First-principles data

crystal & symmetry & method & step in the vacuum level across a free layer [eV] \\
\hline
InGeTe & R$\bar{3}$m & rev-vdW-DF2 & 0.00 \\
ZrTeS & P3m1 & r2SCAN+rVV10 & 0.04 \\
Ge$_{4}$SeS$_{3}$ & P$\bar{1}$ & r2SCAN+D4 & 0.00 \\
GeAsSe & Pnna & r2SCAN+D4 & 0.00 \\
alpha-germanium selenide & Pnma & r2SCAN+D4 & 0.00 \\
Sb$_{3}$AsTe$_{6}$ & P2$_{1}$/m & r2SCAN+D4 & 0.00 \\
As2Te2S & R-3m & optB86b-vdW & 0.00 \\
GeAs$_{2}$ (germanium diarsenide) & Pbam & r2SCAN+D4 & 0.00 \\
WO2F2 & Pmc21 & r2SCAN+D4 & 0.00 \\
WSeS & P-3m1 & r2SCAN+D4 & 0.72 \\
Bi$_{3}$AsS$_{6}$ & P2$_{1}$/m & r2SCAN+rVV10 & 0.00 \\